Calculated properties

At the r2SCAN-L level, rhombohedral ordered In₁.₅Al₀.₅Se₃ (R3) (+1.5% (0001) biaxial strain, out-of-plane dimension fixed) shows an electronic density of states near the Fermi level (within about 0.2 eV) of 0.140 states/eV per atom. According to r2SCAN, monoclinic ZnGe (C2/m) (remark: doubtful: it relaxed to a cell whose proportions differ from the given one's by over 8%) has an electron-phonon coupling strength λ of 0.432 and an electron mean free path at 300 K of 11.12 nm. According to PBEsol, trigonal MoAlSi (P3₂12) has a ΔEf of -0.5 eV per atom. At the rVV10 level, trigonal VSn₂S₂Se₄ (P3m1) shows a calculated density of 5.135 g/cm3, an average nearest-neighbour interatomic distance of 2.637 Å, a unit-cell parameter a of 3.760 Å, a lattice parameter c of 17.65 Å and an average distance from the V site to its 6 nearest neighbors of 2.540 Å. According to r2SCAN, tetragonal Fe₅Ni (P4/mmm) ([001] axis strained uniaxially by +3%) (remark: not the ground state) has a mean transverse normal strain of -0.845 %. According to GAM, CrB-type ScSi (Cmcm) (-3% uniaxial strain along [010], other dimensions held) has a wavenumber of the lowest-lying optical phonon at the Brillouin zone centre (negative if imaginary) of 234.9 cm^-1. At the PBEsol level, In3AlP3Sb (R3m) shows a direction-averaged hole mass mh (harmonic mean) of 0.145 m_0, a shear modulus (VRH average) of 30.34 GPa, a polycrystalline Young's modulus (Hill) of 78.43 GPa, an elastic stiffness constant C11 of 108.0 GPa and an elastic stiffness constant C12 of 41.68 GPa. At the r2SCAN+D3(BJ) level, tetragonal rubidium tellurate (I4/mmm) shows a ΔEf of -1.6 eV per atom. According to LAK, CaBeSbH (P3m1) has a theoretical Eg of 1.7 eV. According to GFN1-xTB (tight binding), trigonal WMo₃SSe₇ (P3m1) (remark: doubtful: it relaxed to a cell whose proportions differ from the given one's by over 8%; without LO-TO splitting) has a highest phonon wavenumber at q = 0 (without LO–TO splitting) of 362 cm^-1. According to AM05, cubic NbPt₃ (Pm3̄m) (at the lattice parameters of NbIr₃) has an electronic density of states near the Fermi level (within about 0.2 eV) of 1.284 states/eV per atom and an avg. Fermi velocity vF of 2.663 10⁵ m/s. At the r2SCAN level, orthorhombic ordered Cs₀.₅Li₀.₅S (Imm2) (remark: doubtful: it relaxed to a cell whose proportions differ from the given one's by over 8%) shows an average volume per atom of 37 Å³/atom. At the r2SCAN+rVV10 level, trigonal GeSSe (P3̄m1) (remark: doubtful: the gap is so narrow that the bands may be inverted) shows a direction-averaged hole mass mh (harmonic mean) of 0.506 m_0. At the SevenNet-l3i5 (machine-learned potential) level, cubic Cr₃Al (Fm3̄m) shows a wavenumber of the lowest-lying optical phonon at the Brillouin zone centre (negative if imaginary) of 38.81 cm^-1. At the SOGGA level, hexagonal lithium monoboride (P6₃/mmc) (at the lattice parameters of IrB) (remark: without LO-TO splitting) shows a highest phonon wavenumber at q = 0 (without LO–TO splitting) of 606 cm^-1. According to PBEsol, tetragonal ordered Mg₀.₈Zn₀.₂O (I4/m) has an average volume per atom of 9 Å³/atom. At the HSE06 level, Cr3Si-type Mo₃Sn (ε_biax = -1.6% in the (110) plane) shows an average volume per atom of 16 Å³/atom. According to HSE06, Li2PbF6 (P-31m) has an elastic stiffness constant C33 of 106.5 GPa, an elastic stiffness constant C44 of 43.21 GPa, an isotropic Poisson ratio (VRH) of 0.253, a longitudinal acoustic velocity (polycrystalline average) of 4.371 km/s, an aggregate shear-wave velocity VS of 2.512 km/s and a Debye temperature from elastic wave velocities of 368.6 K. At the AM05 level, tetragonal Sn₄CGe₃ (P4̄m2) shows an electronic density of states near the Fermi level (within about 0.2 eV) of 0.164 states/eV per atom. According to r2SCAN+D3(BJ), hexagonal WSSe (P6̄m2) (strained +3.6% in shear between [11̄00] and [0001]) has a strain-induced change in total energy of 1.285 meV atom⁻¹ and a tangential stress of 0.565 GPa. According to PBEsol, CuAl2-type Ta₂Ni (ε_biax = +1% in the (100) plane) has an electronic density of states near the Fermi level (within about 0.2 eV) of 0.987 states/eV per atom, a strain-induced change in total energy of 3.180 meV atom⁻¹ and an avg. in-plane stress (+ = tension) of 3.319 GPa. According to PBEsol, tetragonal LiHg₂BSe₄ (I4̄) (ε_biax = -3% in the (001) plane) has a wavenumber of the lowest-lying optical phonon at the Brillouin zone centre (negative if imaginary) of 27.37 cm^-1. According to r2SCAN, monoclinic PbMgCd₂Zn₂Se₆ (Cm) has a mean interatomic distance between cadmium and its 4 nearest neighbouring atoms of 2.660 Å and a mean interatomic distance between magnesium and its 4 nearest neighbouring atoms of 2.598 Å. At the rMS-RPBEl level, orthorhombic ZnCd₂HgSe₄ (Pmm2) shows an average volume per atom of 28 Å³/atom.